DFT results

crystal	symmetry	case	method	result
(112̄0) hexagonal Sc₄C₂SSe surface	P6̄m2	6.9 Å thick layer	r²SCAN+SOC	calculated direct band gap 1.353 eV
SrI2	R-3m	sheet, 2 layers	HISS	calculated direct band gap 5.738 eV; hole effective mass mh* harmonically averaged over directions 3.847 mₑ
(100) monoclinic CsSbF₄ surface	C2	15.1 Å thick layer	DFT-r2SCAN	calculated direct band gap 4.894 eV
(100) orthorhombic ordered GaP₀.₂Sb₀.₈ surface	Imm2	8.5 Å thick layer	MGGAC	calculated direct band gap 1.315 eV
(112̄0) trigonal KIrS₂ surface	P3̄m1	3.7 Å thick layer	HSE12+SOC	calculated direct band gap 1.163 eV
(112̄0) rhombohedral Ge₄S₂SeTe surface	R3m	3.9 Å thick layer	DFT-HSE06	calculated direct band gap 1.648 eV
(112̄0) trigonal Ba₂SH₂ surface	P3̄m1	8.9 Å thick layer	DFT-HSE06	calculated direct band gap 3.324 eV
Nb2Sn3S10	C2/m	sheet, 2 layers	HISS	calculated direct band gap 0.677 eV